| Compound | Space group | Functional | Result |
|---|---|---|---|
| SnAg2BaTe3Se | #1 | r2SCAN+rVV10 | per-atom electron population of the occupied Ag(4d) states 9.9; mean energy of the filled silver 4d states measured from the valence band edge -4.28 eV; per-atom electron population of the occupied Ba(5p) states 6.0; mean energy of the filled barium 5p states measured from the valence band edge -13.90 eV; per-atom electron population of the occupied Sn(5s) states 1.4; mean energy of the filled tin 5s states measured from the valence band edge -8.56 eV |
| SnMoO2 | P2/c | r2SCAN+U | per-atom electron population of the occupied O(2p) states 5.0; DOS-weighted average of E − EF over occupied O 2p states -4.92 eV |
| TaLa3O7 | #65 | r2SCAN meta-GGA | per-atom electron population of the occupied La(5d) states 1.1; mean energy of the filled lanthanum 5d states measured from the valence band edge -2.08 eV; per-atom electron population of the occupied La(4f) states 0.2; mean energy of the filled lanthanum 4f states measured from the valence band edge -1.00 eV; per-atom electron population of the occupied Ta(5d) states 2.3; mean energy of the filled tantalum 5d states measured from the valence band edge -3.28 eV |
| Mn2ScSiC | #63 | r2SCAN meta-GGA | per-atom electron population of the occupied C(2p) states 3.3; DOS-weighted average of E − EF over occupied C 2p states -3.79 eV |
| PaRbCl14 | #1 | r2SCAN+rVV10 | per-atom electron population of the occupied Rb(4p) states 6.0; mean energy of the filled rubidium 4p states measured from the valence band edge -8.98 eV; per-atom electron population of the occupied Pa(6d) states 2.5; per-atom electron population of the occupied Pa(5f) states 1.6; mean energy of the filled protactinium 5f states measured from the valence band edge -1.38 eV; per-atom electron population of the occupied Cl(3p) states 5.1 |
| Ca2MgCu4 | I4/mcm | r2SCAN meta-GGA | per-atom electron population of the occupied Cu(3d) states 9.8; DOS-weighted average of E − EF over occupied Cu 3d states -3.06 eV |
| LaSn2Bi | P4/mmm | r2SCAN+rVV10 | per-atom electron population of the occupied La(5d) states 2.3; DOS-weighted average of E − EF over occupied La 5d states -2.96 eV; per-atom electron population of the occupied La(4f) states 0.2; DOS-weighted average of E − EF over occupied La 4f states -1.15 eV; per-atom electron population of the occupied Sn(5s) states 1.6; DOS-weighted average of E − EF over occupied Sn 5s states -7.01 eV |
| Ni6Co2W | #12 | r2SCAN meta-GGA | per-atom electron population of the occupied W(5d) states 5.1; DOS-weighted average of E − EF over occupied W 5d states -3.78 eV; per-atom electron population of the occupied Co(3d) states 7.8; DOS-weighted average of E − EF over occupied Co 3d states -2.54 eV; per-atom electron population of the occupied Ni(3d) states 8.8; DOS-weighted average of E − EF over occupied Ni 3d states -2.26 eV |
| Mn5Pt6Al | Cmmm | r2SCAN meta-GGA | per-atom electron population of the occupied Mn(3d) states 5.5; DOS-weighted average of E − EF over occupied Mn 3d states -3.11 eV; per-atom electron population of the occupied Pt(5d) states 9.1; DOS-weighted average of E − EF over occupied Pt 5d states -3.77 eV; per-atom electron population of the occupied Al(3p) states 2.4; DOS-weighted average of E − EF over occupied Al 3p states -4.60 eV |
| InBiS | #62 | r2SCAN+rVV10 | per-atom electron population of the occupied In(5p) states 1.5; per-atom electron population of the occupied S(3p) states 4.7; mean energy of the filled sulfur 3p states measured from the valence band edge -3.22 eV |
| GaAu4La5 | #123 | r2SCAN meta-GGA | per-atom electron population of the occupied Ga(4s) states 1.2; DOS-weighted average of E − EF over occupied Ga 4s states -5.93 eV; per-atom electron population of the occupied Ga(4p) states 2.0; DOS-weighted average of E − EF over occupied Ga 4p states -1.39 eV |
| Hg3BrF | #44 | r2SCAN+rVV10 | per-atom electron population of the occupied Hg(5d) states 10; mean energy of the filled mercury 5d states measured from the valence band edge -5.87 eV; per-atom electron population of the occupied Br(4p) states 5.7; mean energy of the filled bromine 4p states measured from the valence band edge -2.48 eV; per-atom electron population of the occupied F(2p) states 5.8; mean energy of the filled fluorine 2p states measured from the valence band edge -3.89 eV |
| C19H12N2O2 | #20 | r2SCAN+rVV10 | per-atom electron population of the occupied C(2p) states 2.7; mean energy of the filled carbon 2p states measured from the valence band edge -4.89 eV; per-atom electron population of the occupied H(1s) states 0.7; mean energy of the filled hydrogen 1s states measured from the valence band edge -5.73 eV; per-atom electron population of the occupied O(2p) states 4.6; mean energy of the filled oxygen 2p states measured from the valence band edge -3.48 eV |
| Ga2AgMg | #15 | r2SCAN meta-GGA | per-atom electron population of the occupied Ag(4d) states 9.8; DOS-weighted average of E − EF over occupied Ag 4d states -5.77 eV; per-atom electron population of the occupied Ga(4s) states 1.3; DOS-weighted average of E − EF over occupied Ga 4s states -6.19 eV; per-atom electron population of the occupied Ga(4p) states 2.4; DOS-weighted average of E − EF over occupied Ga 4p states -3.59 eV |
| Nd2PrCe3N6 | #12 | r2SCAN meta-GGA | per-atom electron population of the occupied Ce(5d) states 1.6; DOS-weighted average of E − EF over occupied Ce 5d states -2.88 eV; per-atom electron population of the occupied Ce(4f) states 1.0; DOS-weighted average of E − EF over occupied Ce 4f states -1.13 eV; per-atom electron population of the occupied Pr(5d) states 1.6; DOS-weighted average of E − EF over occupied Pr 5d states -2.59 eV |
| InTlCs2Cl6 | #225 | r2SCAN+rVV10 | per-atom electron population of the occupied Cs(5p) states 6.0; mean energy of the filled cesium 5p states measured from the valence band edge -7.31 eV; per-atom electron population of the occupied Tl(6s) states 1.9; mean energy of the filled thallium 6s states measured from the valence band edge -3.08 eV; per-atom electron population of the occupied Tl(6p) states 0.9; per-atom electron population of the occupied In(5s) states 0.8 |
| Ga2Ni4HfSc | #187 | r2SCAN meta-GGA | per-atom electron population of the occupied Sc(3d) states 1.9; DOS-weighted average of E − EF over occupied Sc 3d states -2.06 eV; per-atom electron population of the occupied Hf(5d) states 3.0; DOS-weighted average of E − EF over occupied Hf 5d states -2.64 eV; per-atom electron population of the occupied Ni(3d) states 8.8; DOS-weighted average of E − EF over occupied Ni 3d states -2.01 eV |
| Pt7Ni4 | #2 | r2SCAN meta-GGA | per-atom electron population of the occupied Ni(3d) states 8.7; DOS-weighted average of E − EF over occupied Ni 3d states -2.22 eV; per-atom electron population of the occupied Pt(5d) states 9.0; DOS-weighted average of E − EF over occupied Pt 5d states -3.67 eV |
| Nb2Te4O13 | #2 | r2SCAN meta-GGA | per-atom electron population of the occupied O(2p) states 4.9; mean energy of the filled oxygen 2p states measured from the valence band edge -2.80 eV |
| In2S3 | #44 | r2SCAN+rVV10 | per-atom electron population of the occupied In(5s) states 0.9; mean energy of the filled indium 5s states measured from the valence band edge -6.57 eV; per-atom electron population of the occupied In(5p) states 1.5; per-atom electron population of the occupied S(3p) states 4.6; mean energy of the filled sulfur 3p states measured from the valence band edge -2.62 eV |
| Au | R-3m | r2SCAN meta-GGA | per-atom electron population of the occupied Au(5d) states 9.8; DOS-weighted average of E − EF over occupied Au 5d states -4.24 eV |
| SnIn2FeO6 | #1 | r2SCAN+U | per-atom electron population of the occupied Fe(3d) states 6.2; mean energy of the filled iron 3d states measured from the valence band edge -3.31 eV; per-atom electron population of the occupied In(5s) states 0.6; mean energy of the filled indium 5s states measured from the valence band edge -6.45 eV; per-atom electron population of the occupied In(5p) states 0.7; mean energy of the filled indium 5p states measured from the valence band edge -4.77 eV |
| Ga2Ni3Sc | #191 | r2SCAN meta-GGA | per-atom electron population of the occupied Sc(3d) states 1.8; DOS-weighted average of E − EF over occupied Sc 3d states -2.17 eV; per-atom electron population of the occupied Ni(3d) states 8.8; DOS-weighted average of E − EF over occupied Ni 3d states -2.13 eV; per-atom electron population of the occupied Ga(4s) states 1.2; DOS-weighted average of E − EF over occupied Ga 4s states -7.40 eV |
| Ba2BiSbO6 | Pn-3 | r2SCAN meta-GGA | per-atom electron population of the occupied Ba(5p) states 5.9; mean energy of the filled barium 5p states measured from the valence band edge -11.96 eV; per-atom electron population of the occupied Bi(6s) states 1.7; mean energy of the filled bismuth 6s states measured from the valence band edge -8.10 eV; per-atom electron population of the occupied Bi(6p) states 1.2; mean energy of the filled bismuth 6p states measured from the valence band edge -4.81 eV |